Calculated properties

Crystal, Symmetry, System, Functional, Remark, Result
rhombohedral Lu2N, R-3m, -, HSE06, -, formation energy from the elements -1.16 eV per atom
orthorhombic Ga2Al2As3Bi, Fmm2, -, r2SCAN0, -, calculated band gap E_g 1.90 eV
AgAl2S3I, Cm, -, RS-DDH, -, calculated E_g^dir 3.438 eV
calcium ferrite-type strontium indium oxide, -, -0.8% (001) biaxial strain, r²SCAN, -, min. optical phonon freq. at Γ (imag. as negative) 73.04 1/cm; average ε_∞ 4.166; direction-averaged n(0) 2.041
orthorhombic Sn3SeS, Cmcm, -, HSE06, -, formation energy from the elements -0.11 eV per atom
orthorhombic Nb5Cu, Cmmm, -, optPBE-vdW, -, mean density of states in a window of roughly ±0.2 eV centred on E_F 1.103 states/eV per atom
trigonal Sn4Si3C, P3m1, -, LDA, without LO-TO splitting, maximum zone-center phonon frequency (no LO-TO splitting) 551 1/cm
orthorhombic Sc2TiSe4, Cmmm, in the Sc2HfSe4 lattice, r²SCAN, -, magnetization M 0.20 μB per atom